optB88-vdW//r²SCAN+rVV10 predicts that the reaction F* + HfCl4 → Cl* + HfFCl3 on amorphous Al2O3 with 7.2 F per nm² (1.11 nm² cell) (remark: r2SCAN+rVV10 missed its lab check on barriers; a higher saddle may lie on the way; a lower path may exist; one patch of a glass that a learned potential made; other bonds change too; the saddle may be that of another motion; the slab has a lower form) has a TS energy relative to separated reactants of -0.71 eV.

optB88-vdW//r²SCAN+rVV10 gives the reaction [C2H5O]* + Ru(tmm)(CO)3 → [C2H5O]Ru(tmm)(CO)2* + CO (Ru(tmm)(CO)3 = tricarbonyl(trimethylenemethane)ruthenium) at a full inhibitor layer of ethanol (bound by EtOH → C2H5O* + ½ H2; 6.7 per nm²), less one molecule per cell, on pristine TiN(100) (A = 1.78 nm² per cell) (remark: not checked against measurements; from a constrained structure, not a true saddle) a TS energy relative to separated reactants of 3.15 eV and a barrier height measured from the adsorbed state of 3.90 eV.